First-principles data

When CaHg5 in F-43m is calculated with PBE, the calculated bandgap is 0.00 eV. In experiments on CaHg5 (phase not stated), the band gap is 0 eV (a metal, no gap). When HfZrNO in R3m is calculated with PBEsol, the DOS within ~0.2 eV of EF is 0.370 states/eV per atom and the Fermi velocity averaged over the Fermi surface is 7.051 10⁵ m/s. When an ultrathin sheet of Sn3S2Se4 (+1.6% in-plane biaxial strain) is calculated with r²SCAN (remark: doubtful), the conduction-band effective mass is 0.35 m_e. When InGa2N3 in Cmc2_1 (uniaxially strained by -0.5% along [100]) is calculated with PBEsol, the V/N is 12.6 Å³/atom. We ran PBEsol on hcp copper (biaxial ε∥ = +1%, (11-20) plane) and found that its DOS within ~0.2 eV of EF is 0.326 states/eV per atom, its Fermi velocity averaged over the Fermi surface is 9.629 10⁵ m/s and its strain energy per atom is 0.712 meV atom⁻¹. When Ta3MoO8 in Immm (at a pressure of 20 GPa) is calculated with AM05, the magnetic moment is 0.05 μ_B/atom. When CsInS2 in I4/mcm is calculated with MACE-MPA-0 (machine-learned potential), the lowest optical-branch frequency at the BZ center (negative for an imaginary mode) is 27.98 cm-1. We ran PBEsol on beta-MnO2 in P42/mnm (remark: not the ground state; doubtful) and found that its DOS within ~0.2 eV of EF is 0.210 states/eV per atom and its electron spin polarization in an energy window around EF is 34.56 %. We ran PET-OMat-S (machine-learned potential) on La2CoIn8 in P4/mmm and found that its lowest optical-branch frequency at the BZ center (negative for an imaginary mode) is 43.68 cm-1. We ran MACE-MPA-0 (machine-learned potential) on Ni2CuAl3 in P4mm (uniaxially strained by +1.6% along [001]) and found that its V/N is 12.6 Å³/atom. When HgZnS2 in P3m1 (biaxial ε∥ = -0.5%, (10-10) plane) is calculated with PBE+D3(BJ), the lowest optical-branch frequency at the BZ center (negative for an imaginary mode) is 27.38 cm-1. When Ga4PAs3 in P-43m (lattice fixed to that of In4PAs3) is calculated with PBEsol, the lowest optical-branch frequency at the BZ center (negative for an imaginary mode) is 83.78 cm-1. We ran PBEsol on LuYIn4Ga2 in Pmm2 (biaxial ε∥ = +1%, (001) plane) and found that its DOS within ~0.2 eV of EF is 0.405 states/eV per atom, its strain energy per atom is 1.440 meV atom⁻¹ and its average in-plane stress (tensile positive) is 1.220 GPa. When an ultrathin sheet of Ti2Sn2S7Se (uniaxially strained by +3.2% along a shortest lattice vector, transverse dimensions unchanged) is calculated with LDA (remark: doubtful), the work function is 6.29 eV. When nickel bismuthide in P6_3/mmc (lattice fixed to that of NiSb) is calculated with TPSS, the magnetic moment is 0.00 μ_B/atom. When anti-Ruddlesden–Popper Ca4As2O (uniaxially strained by +2% along [001]) is calculated with MACE-MPA-0 (machine-learned potential), the strain energy per atom is 2.388 meV atom⁻¹ and the uniaxial normal stress (compression negative) is 1.620 GPa. When lithium osmate in R-3c (biaxial ε∥ = +1.5%, (0001) plane) is calculated with r²SCAN, the lattice strain Δd/d0 of the (0001) planes is -1.701 %. When Mg2ZrGeO6 in R3 is calculated with MACE-MPA-0 (machine-learned potential), the c44 is 68.00 GPa, the Poisson's ratio (Hill) is 0.266, the polycrystalline longitudinal sound velocity is 7.145 km/s, the transverse sound velocity vt of the polycrystalline aggregate is 4.035 km/s and the Debye characteristic temperature from elastic data is 600.8 K. We ran PBEsol on CrNbS4 in Cmmm (biaxial ε∥ = -1.5%, (001) plane) and found that its cell parameter a is 7.904 angstrom, its lattice parameter b is 8.027 angstrom, its unit-cell parameter c is 3.401 angstrom, its calculated density is 4.204 g/cm³, its avg. NN distance rNN is 2.312 angstrom and its d_min(Cr–first shell) is 2.279 angstrom. We ran PBEsol on an ultrathin sheet of Hf2Se3Te (+0.8% in-plane biaxial strain) and found that its avg. NN distance rNN is 2.687 angstrom, its thickness between the outermost atoms is 3.383 angstrom, its d_min(Se–first shell) is 2.640 angstrom and its maximum first-shell bond length around selenium is 2.668 angstrom. When In4P3As in P-4m2 is calculated with PBE, the V/N is 27.2 Å³/atom. We ran PET-MAD-S 1.6 (machine-learned potential) on Cs2HBr in P4/mmm and found that its lowest optical-branch frequency at the BZ center (negative for an imaginary mode) is 31.14 cm-1. We ran PBE on SrAl2HfO6 in P4/mmm (remark: doubtful: it includes the strain energy of another functional's geometry) and found that its formation energy from the elements is -2.91 eV atom⁻¹. When MgZnO2 in Pm (-1.5% biaxial strain in the (001) plane) is calculated with LDA, the harmonic mean of the directional hole effective masses is 1.085 m_e.